First-principles data

ordered Ca0.5Sr0.5ZrO3 in No. 123
functional: DFT (r2SCAN)
remark: doubtful
harmonic mean of the directional hole effective masses: 1.281 m0

AcI3 in P63/m
functional: DFT (PBEsol)
harmonic mean of the directional hole effective masses: 0.673 m0

monoclinic NaOH in P21/m, +1% biaxial strain in the (001) plane
functional: DFT (PBEsol)
remark: doubtful
harmonic mean of the directional hole effective masses: 1.296 m0

ordered Mg0.5Zn0.5WO4 in No. 3, (001) plane strained biaxially by -1%
functional: DFT (PBEsol)
remark: doubtful
harmonic mean of the directional hole effective masses: 2.194 m0

ordered Ba0.5Ca0.5HfO3 in No. 123
functional: BLYP
remark: doubtful
harmonic mean of the directional hole effective masses: 1.319 m0

TiAlSnLaO6 in No. 216, -2.4% axial strain in the [001] direction
functional: DFT (PBEsol)
harmonic mean of the directional hole effective masses: 0.559 m0
elastic strain energy: 5.531 meV per atom
uniaxial stress (tension positive): -6.549 GPa

CaCN2 in No. 166
functional: GLLB-SC
harmonic mean of the directional hole effective masses: 1.137 m0

ordered Sc0.5In0.5N in No. 166
functional: WC
harmonic mean of the directional hole effective masses: 0.415 m0

GeSi2O6 in No. 21
functional: PBEsol+D3(BJ)
remark: doubtful
harmonic mean of the directional hole effective masses: 3.229 m0

ZnCdMgTe3 in No. 156
functional: DFT (PBEsol)
harmonic mean of the directional hole effective masses: 0.232 m0

ordered In0.5Ga1.5O3 in No. 8, P = 1.5 GPa
functional: DFT (LDA)
remark: doubtful
harmonic mean of the directional hole effective masses: 0.815 m0

Ti2ZrBa3O9 in No. 25, +2% axial strain in the [001] direction
functional: DFT (r2SCAN)
remark: doubtful
harmonic mean of the directional hole effective masses: 1.395 m0

ordered Ba0.5Sr0.5ZrO3 in No. 123, (110) plane strained biaxially by -1.6%
functional: DFT (PBE)
harmonic mean of the directional hole effective masses: 1.259 m0
average in-plane normal stress (+ tensile, − compressive): -5.096 GPa

ordered SnS1.75Se0.25 in No. 160, -0.75% axial strain in the [1-100] direction
functional: DFT (PBE)
remark: doubtful
harmonic mean of the directional hole effective masses: 1.046 m0

Sc2Zn2CdO6 in No. 160
functional: DFT (r2SCAN)
harmonic mean of the directional hole effective masses: 1.161 m0

ordered InGa0.5Al0.5O3 in No. 146
functional: PBE+D3(BJ)
harmonic mean of the directional hole effective masses: 1.987 m0

GaInZn3O6 in No. 160
functional: SCAN
harmonic mean of the directional hole effective masses: 0.808 m0

NaCuNb2O6 in R3
functional: DFT (LDA)
remark: doubtful
harmonic mean of the directional hole effective masses: 3.772 m0

InSc5N6 in No. 10, (001) plane strained biaxially by +0.8%
functional: DFT (PBE)
harmonic mean of the directional hole effective masses: 0.449 m0
elastic strain energy: 2.069 meV per atom
average in-plane normal stress (+ tensile, − compressive): 3.496 GPa

Sr3NCl3 in No. 221
functional: PBE+D3
harmonic mean of the directional hole effective masses: 0.540 m0

ordered Sn0.5Ge0.5Se0.75Te0.25 in No. 6
functional: TASK
harmonic mean of the directional hole effective masses: 0.340 m0

ordered Y3Ga0.5Al0.5N4 in No. 156, constrained to the In6GaAlN8 lattice
functional: DFT (PBEsol)
harmonic mean of the directional hole effective masses: 1.359 m0

Na6S5O in No. 157
functional: mBJ
remark: doubtful
harmonic mean of the directional hole effective masses: 5.385 m0

GeBi2Sb2Te7 in No. 156, (0001) plane strained biaxially by -1.5%
functional: DFT (r2SCAN)
harmonic mean of the directional hole effective masses: 0.060 m0

zinc blende Si0.5Ge0.5, (001) plane strained biaxially by +1.5%
functional: DFT (PBE)
harmonic mean of the directional hole effective masses: 0.112 m0
elastic strain energy: 4.324 meV per atom
average in-plane normal stress (+ tensile, − compressive): 2.047 GPa

double perovskite ReSr2LiO6 in No. 225, uniaxial ε_[111] = +3%, ε_⊥ = 0
functional: r2SCAN+SOC
harmonic mean of the directional hole effective masses: 1.775 m0
elastic strain energy: 6.435 meV per atom
uniaxial stress (tension positive): 5.475 GPa

Hf2BiNaO6 in No. 225
functional: DFT (r2SCAN)
remark: doubtful
harmonic mean of the directional hole effective masses: 1.660 m0

ordered PbZr0.5Ti0.5O3 in No. 99
functional: DFT (PBEsol)
harmonic mean of the directional hole effective masses: 0.521 m0

ordered Ba0.5Sr0.5TiO3 in No. 107, +3% axial strain in the [100] direction
functional: GLLB-SC
remark: doubtful
harmonic mean of the directional hole effective masses: 1.294 m0

ordered Hf0.5Zr0.5S2, 2D slab
functional: r2SCAN+rVV10
harmonic mean of the directional hole effective masses: 0.265 m0

MgGeO3 in No. 99, P = 1.5 GPa
functional: DFT (LDA)
remark: doubtful
harmonic mean of the directional hole effective masses: 1.129 m0

ordered AgMg0.5Hg0.5AsS3 in No. 1, +1.5% axial strain in the [100] direction
functional: DFT (PBEsol)
remark: doubtful
harmonic mean of the directional hole effective masses: 0.896 m0